hybrid DFT (HSE06) run on monoclinic silver bismuth oxide (AgBiO2) (space group C2/m, No. 12) finished: theoretical density = 7.586 g/cm³, average nearest-neighbor distance = 2.074 Å, unit cell dimension a = 12.57 Å, lattice constant b = 3.533 Å, cell parameter along the c axis = 6.936 Å, conventional unit cell angle β = 97.63 degrees
PET-OMAD-S (machine-learned potential) run on monoclinic lutetium tungsten oxide (LuWO4) (space group P2/c, No. 13), at 5 GPa finished: frequency of the lowest Γ-point optical mode (negative values denote imaginary frequencies) = 44.34 cm^-1
r2SCAN+D3(BJ) run on AsTeCl (space group P63mc) (remark: without LO-TO splitting) finished: maximum zone-center phonon frequency (no LO-TO splitting) = 265 cm^-1
PET-OMat-S (machine-learned potential) run on Ir2BiSbP2 (space group P21) finished: G_Hill = 80.34 GPa, Young's modulus E in the Hill approximation = 201.9 GPa, highest Γ-point phonon frequency of the simulation cell = 461.4 cm^-1, enthalpy of mixing ΔH_mix from the P21/c end members IrSbP and IrBiP = 9.394 meV atom⁻¹, νH = 0.257, longitudinal acoustic velocity (polycrystalline average) = 4.730 km s⁻¹
r2SCAN+SOC run on rhombohedral In3Al2P3As2 (space group R3m, No. 160), at 1.5 GPa finished: theoretical band-gap energy = 1.2 eV
MACE-MPA-0 (machine-learned potential) run on cubic potassium sodium phosphide (K2NaP) (space group F-43m, No. 216) finished: average volume per atom = 27 Å^3/atom
PET-OMat-S (machine-learned potential) run on monoclinic La4PAsSb2 (space group P2/m, No. 10) finished: frequency of the lowest Γ-point optical mode (negative values denote imaginary frequencies) = 65.82 cm^-1
DFT-PBEsol run on orthorhombic Ba2Zn4AlGaIn2 (space group Amm2, No. 38) finished: density of states N(E) averaged over approximately EF ± 0.2 eV = 0.411 states/eV per atom, G_Hill = 25.40 GPa, Young's modulus E in the Hill approximation = 65.36 GPa, νH = 0.286, longitudinal acoustic velocity (polycrystalline average) = 3.705 km s⁻¹, polycrystalline shear wave velocity = 2.027 km s⁻¹
DFT-PBEsol run on Li3NbO4 (space group I4/mmm) (remark: without LO-TO splitting) finished: maximum zone-center phonon frequency (no LO-TO splitting) = 683 cm^-1
MACE-MPA-0 (machine-learned potential) run on tetragonal iridium aluminum germanide (Ir5Al4Ge) (space group P4/mmm, No. 123), +1% uniaxial strain along [110] finished: average volume per atom = 14 Å^3/atom
hybrid DFT (HSE06) run on tetragonal beryllium copper tin telluride (BeCu2SnTe4) (space group I-4, No. 82), -1.6% uniaxial strain along [100] finished: theoretical band-gap energy = 0.8 eV
hybrid DFT (HSE06) run on Hg6S5Se (space group P31m), on the lattice of Cd6S5Se finished: theoretical band-gap energy = 0.4 eV
r2SCAN+rVV10 run on monoclinic Cu2MgSnSSe3 (space group Cm, No. 8) finished: effective mass of electrons = 0.08 m_0
DFT (r2SCAN) run on tetragonal intermetallic SrZrPt2 (space group P4/mmm, No. 123) finished: average volume per atom = 22 Å^3/atom
DFT (LDA) run on orthorhombic PbGe3O8 (space group Cmmm, No. 65) finished: effective mass of electrons = 0.16 m_0
Stillinger-Weber (force field) run on ZnHg3S4 (space group R3m) finished: single-crystal elastic constant C44 = 23.27 GPa, νH = 0.348, longitudinal acoustic velocity (polycrystalline average) = 4.046 km s⁻¹, polycrystalline shear wave velocity = 1.955 km s⁻¹, Debye temperature from elastic constants = 227.8 K